DFT results

LAK on r²SCAN geometries run on amorphous indium zinc oxide with an atomic In:Zn ratio of 1:1, In atom (bonded to 6 O; 3.65 Å from the defect) at an O vacancy holding two H (charge 0; as two H on metals; the missing O was bonded to 2 In and 2 Zn; nearest metals Zn at 2.0 Å, In at 2.1 Å, Zn at 2.5 Å, In at 2.7 Å and In at 3.4 Å) (remark: such values missed their lab check, which had only other elements; a learned potential made the glass; the structure isn't a minimum in HSE06) finished: ¹¹⁵In NQCC (C_Q) = 99 MHz
r²SCAN+rVV10 run on polar orthorhombic (Pca21) Hf₀.₅Zr₀.₅O₂ with Ti on 12.5% of the cation sites, (111) film at 0% biaxial strain, one quasi-random Hf14Zr14Ti4O64 cell, uniform polarization reversal through the tetragonal structure (remark: not checked against measurements; the tetragonal structure is distorted) finished: polarization switching barrier = 51.4 meV per formula unit, relative energy of the reversed state (initial state = 0, dopants not redistributed) = 3.5 meV per formula unit, switched charge density along c divided by two (Ps) = 53.4 μC/cm², spontaneous polarization Ps perpendicular to the film plane = 31.2 μC/cm²